- monoclinic BaIn2P4O14 (C2/c): r2SCAN shifted to the HSE06 gap n∞ 1.64, optical dielectric constant 2.70, index of refraction at 589 nm 1.66, double refraction at long wavelengths 0.017, birefringence (λ = 589 nm) 0.018, Abbe's number 72
- monoclinic GaInBi2O6 (P2_1/c): r2SCAN shifted to the HSE06 gap n∞ 2.37, optical dielectric constant 5.63, index of refraction at 589 nm 2.47, double refraction at long wavelengths 0.038, birefringence (λ = 589 nm) 0.042, Abbe's number 19
- monoclinic Sn4SiTe6 (Cc): r2SCAN+rVV10 shifted to the HSE06 gap n∞ 3.86, optical dielectric constant 14.9, index of refraction at 589 nm 3.93, double refraction at long wavelengths 0.842, birefringence (λ = 589 nm) 0.415, direct absorption onset at α = 1 μm⁻¹ 1.09 eV
- trigonal Cd2Ba2O2TeS (P3m1): r2SCAN+rVV10 shifted to the HSE06 gap n∞ 2.25, optical dielectric constant 5.08, index of refraction at 589 nm 2.39, double refraction at long wavelengths 0.136, birefringence (λ = 589 nm) 0.165, direct absorption onset at α = 1 μm⁻¹ 2.79 eV
- monoclinic VMnCa2O7 (Cm): r2SCAN+U shifted to the HSE06 gap n∞ 1.96, optical dielectric constant 3.82, index of refraction at 589 nm 2.02, double refraction at long wavelengths 0.106, birefringence (λ = 589 nm) 0.114, Abbe's number 19
- trigonal AgYSrF6 (P-31c): r2SCAN shifted to the HSE06 gap n∞ 1.47, optical dielectric constant 2.16, index of refraction at 589 nm 1.48, double refraction at long wavelengths 0.019, birefringence (λ = 589 nm) 0.020, Abbe's number 79
- monoclinic RbHC4O4Cl6 (C2/c): r2SCAN+rVV10 shifted to the HSE06 gap n∞ 1.67, optical dielectric constant 2.78, index of refraction at 589 nm 1.69, double refraction at long wavelengths 0.120, birefringence (λ = 589 nm) 0.129, Abbe's number 51
- trigonal VZn2Rb3F9 (P-3m1): r2SCAN+U shifted to the HSE06 gap n∞ 1.53, optical dielectric constant 2.34, index of refraction at 589 nm 1.54, double refraction at long wavelengths 0.000, birefringence (λ = 589 nm) 0.000, Abbe's number 84
- orthorhombic CuNdSrS3 (Pnma): r2SCAN shifted to the HSE06 gap n∞ 2.43, optical dielectric constant 5.92, index of refraction at 589 nm 2.60, double refraction at long wavelengths 0.094, birefringence (λ = 589 nm) 0.095, direct absorption onset at α = 1 μm⁻¹ 2.63 eV
- rhombohedral ZnNa2K2As2 (R-3m): r2SCAN+rVV10 shifted to the HSE06 gap n∞ 2.34, optical dielectric constant 5.47, index of refraction at 589 nm 2.79, double refraction at long wavelengths 0.483, birefringence (λ = 589 nm) 0.669, direct absorption onset at α = 1 μm⁻¹ 1.95 eV
- triclinic HfNa4O4 (P-1): r2SCAN shifted to the HSE06 gap n∞ 1.65, optical dielectric constant 2.71, index of refraction at 589 nm 1.67, double refraction at long wavelengths 0.019, birefringence (λ = 589 nm) 0.020, Abbe's number 37
- monoclinic FeAcN3 (C2/m): r2SCAN shifted to the HSE06 gap n∞ 2.82, optical dielectric constant 7.94, index of refraction at 589 nm 3.55, double refraction at long wavelengths 1.126, birefringence (λ = 589 nm) 1.627, direct absorption onset at α = 1 μm⁻¹ 2.05 eV
- trigonal RhK2F6 (P-3m1): r2SCAN shifted to the HSE06 gap n∞ 1.63, optical dielectric constant 2.66, index of refraction at 589 nm 1.70, double refraction at long wavelengths 0.046, birefringence (λ = 589 nm) 0.101, direct absorption onset at α = 1 μm⁻¹ 2.36 eV
- monoclinic KBr2F8 (C2/m): r2SCAN+rVV10 shifted to the HSE06 gap n∞ 2.19, optical dielectric constant 4.82, index of refraction at 589 nm 2.28, double refraction at long wavelengths 0.974, birefringence (λ = 589 nm) 0.992, direct absorption onset at α = 1 μm⁻¹ 1.35 eV
- monoclinic CrAlLa2O6 (C2/m): r2SCAN+U shifted to the HSE06 gap n∞ 2.09, optical dielectric constant 4.37, index of refraction at 589 nm 2.13, double refraction at long wavelengths 0.029, birefringence (λ = 589 nm) 0.031, Abbe's number 41
- orthorhombic RhCs2O3 (Cmcm): r2SCAN+rVV10 shifted to the HSE06 gap n∞ 1.84, optical dielectric constant 3.37, index of refraction at 589 nm 2.43, double refraction at long wavelengths 0.318, birefringence (λ = 589 nm) 1.638, direct absorption onset at α = 1 μm⁻¹ 2.10 eV
- triclinic V2NiO6: r2SCAN+U shifted to the HSE06 gap n∞ 2.36, optical dielectric constant 5.58, index of refraction at 589 nm 2.48, double refraction at long wavelengths 0.155, birefringence (λ = 589 nm) 0.186, Abbe's number 14
- monoclinic EuCa3N2I2 (Pm): r2SCAN shifted to the HSE06 gap n∞ 2.33, optical dielectric constant 5.41, index of refraction at 589 nm 2.57, double refraction at long wavelengths 0.057, birefringence (λ = 589 nm) 0.153, direct absorption onset at α = 1 μm⁻¹ 1.72 eV
- monoclinic SrP2TeO8 (P2_1/c): r2SCAN shifted to the HSE06 gap n∞ 1.78, optical dielectric constant 3.17, index of refraction at 589 nm 1.81, double refraction at long wavelengths 0.103, birefringence (λ = 589 nm) 0.111, Abbe's number 44
- Ba2TeBr2 (P-3m1): r2SCAN+rVV10 shifted to the HSE06 gap n∞ 2.02, optical dielectric constant 4.09, index of refraction at 589 nm 2.11, double refraction at long wavelengths 0.036, birefringence (λ = 589 nm) 0.047, Abbe's number 16
- monoclinic NaCs2AsO4 (P2_1/m): r2SCAN shifted to the HSE06 gap n∞ 1.67, optical dielectric constant 2.80, index of refraction at 589 nm 1.69, double refraction at long wavelengths 0.012, birefringence (λ = 589 nm) 0.012, Abbe's number 52
- orthorhombic FeMg3Si2O8 (Pmc2_1): r2SCAN+U shifted to the HSE06 gap n∞ 1.69, optical dielectric constant 2.86, index of refraction at 589 nm 1.71, double refraction at long wavelengths 0.018, birefringence (λ = 589 nm) 0.018, Abbe's number 60
- triclinic RuTlBrCl6 (P1): r2SCAN+rVV10 shifted to the HSE06 gap n∞ 2.24, optical dielectric constant 5.04, index of refraction at 589 nm 2.32, double refraction at long wavelengths 0.624, birefringence (λ = 589 nm) 0.689, direct absorption onset at α = 1 μm⁻¹ 1.69 eV
- Ba2In2Se5 (Pbca): r2SCAN+rVV10 shifted to the HSE06 gap n∞ 2.44, optical dielectric constant 5.96, index of refraction at 589 nm 2.64, double refraction at long wavelengths 0.081, birefringence (λ = 589 nm) 0.092, direct absorption onset at α = 1 μm⁻¹ 2.50 eV
- orthorhombic NbO2F5 (Imm2): r2SCAN+rVV10 shifted to the HSE06 gap n∞ 1.53, optical dielectric constant 2.34, index of refraction at 589 nm 1.55, double refraction at long wavelengths 0.010, birefringence (λ = 589 nm) 0.012, Abbe's number 49
- trigonal BiMg2CaP (P3m1): r2SCAN shifted to the HSE06 gap with spin–orbit coupling n∞ 3.06, optical dielectric constant 9.39, index of refraction at 589 nm 3.74, double refraction at long wavelengths 0.109, birefringence (λ = 589 nm) 0.149, direct absorption onset at α = 1 μm⁻¹ 1.49 eV
- orthorhombic La3NBr6 (Pbca): r2SCAN+rVV10 shifted to the HSE06 gap n∞ 2.09, optical dielectric constant 4.36, index of refraction at 589 nm 2.15, double refraction at long wavelengths 0.022, birefringence (λ = 589 nm) 0.023, Abbe's number 24
- NH4AlBP2O8(OH) (P21/c): r2SCAN shifted to the HSE06 gap n∞ 1.55, optical dielectric constant 2.41, index of refraction at 589 nm 1.56, double refraction at long wavelengths 0.011, birefringence (λ = 589 nm) 0.012, Abbe's number 94
- tetragonal VAg2RbO4 (I-42m): r2SCAN shifted to the HSE06 gap n∞ 2.06, optical dielectric constant 4.25, index of refraction at 589 nm 2.15, double refraction at long wavelengths 0.003, birefringence (λ = 589 nm) 0.015, Abbe's number 14
- Tl2HoErSe4 (P2/m): r2SCAN+rVV10 shifted to the HSE06 gap n∞ 2.73, optical dielectric constant 7.45, index of refraction at 589 nm 2.97, double refraction at long wavelengths 0.107, birefringence (λ = 589 nm) 0.137, direct absorption onset at α = 1 μm⁻¹ 2.98 eV
- tetragonal Be2Na4Rb2O5 (P4_2/mnm): r2SCAN shifted to the HSE06 gap n∞ 1.63, optical dielectric constant 2.66, index of refraction at 589 nm 1.66, double refraction at long wavelengths 0.010, birefringence (λ = 589 nm) 0.010, Abbe's number 37
- NaPmSe2 (R-3m): r2SCAN+rVV10 shifted to the HSE06 gap n∞ 2.39, optical dielectric constant 5.70, index of refraction at 589 nm 2.56, double refraction at long wavelengths 0.137, birefringence (λ = 589 nm) 0.185, direct absorption onset at α = 1 μm⁻¹ 3.39 eV